YNb₆Sn₆(0001) surface (#191), terminated by 2 Sn, with Sn beneath and, on the other side, Sn-terminated, with 3 Nb beneath
functional: DFT-r2SCAN
mean surface energy: 1.35 J/m²
mean tensile surface stress averaged over directions: 3.1 N/m

PtSnTe (#29), I dopant on a Te site, at the chemical potential limit most favorable to the defect
functional: r²SCAN with HSE06 band edges
remark: further charges may be stable
formation energy with Fermi level in mid gap: 1.12 eV

MoSb₂O₆(100) surface (#2), Sb-terminated, with O and O beneath, from the bulk band edges
functional: DFT-r2SCAN
electron affinity: 3.62 eV

Rb₂Pt₃S₄ (#69), self-trapped electron
functional: r²SCAN+rVV10
remark: no self-trapped carrier was found
trapping energy: 0.00 eV

Mn(AsF₆)₂ (#2)
functional: r²SCAN+U+rVV10
energy above hull: 0.0 meV/atom
density: 3.91 g/cm³

Ba₂CaIrO₆(100) surface (#225), O-terminated, with 2 Ba beneath, from the bulk band edges
functional: DFT-HSE06
electron affinity: 3.19 eV

LuBiO₄(110) surface (#15), O-terminated, with Bi beneath, from the bulk band edges
functional: DFT-r2SCAN
ionization energy: 6.33 eV

ordered Ta₀.₇₅Nb₀.₂₅Te₂ (#166)
functional: r²SCAN+rVV10
layer thickness between outermost nuclei: 3.62 Å
layer spacing in the crystal: 7.04 Å
shortest contact between layers: 4.02 Å

Ca₄GaNbO₈(101̄) surface (#14), NbO₂-terminated, with Ca beneath, from the bulk band edges
functional: DFT-HSE06
electron affinity: 2.15 eV

Ge3F8 (P21/c), O on F's site, site 4e at 0.02 0.56 0.36
functional: DFT-HSE06
transition level above valence band (+1/-1): 2.01 eV
transition level below conduction band (+1/-1): 3.87 eV

HgP₂ (#12)
functional: r²SCAN+rVV10
calculated layer band gap: 0.22 eV
calculated layer least direct gap: 1.55 eV
calculated layer band gap with spin-orbit coupling: 0.22 eV

ErMoO₄F (#14), H interstitial defect
functional: r²SCAN with HSE06 band edges
emission width at 300 K (hole capture at charge 0): 0.79 eV